Calculated properties

HfMo₂CrN₄ (space group No. 6), neutral N vacancy (site 4 of 8), 32-atom cell | DFT (PBEsol) | density of states within about 0.4 eV of the Fermi energy: 0.451 states/eV per atom | total spin moment ms of the cell: 0.093 μ_B | maximum spin magnetic moment on a single atom: 1.747 μ_B